Simulation summary

Within r²SCAN, intermetallic Na₂TlIn in F4̄3m is found to have a magnetic moment per atom of 0.00 μB per atom.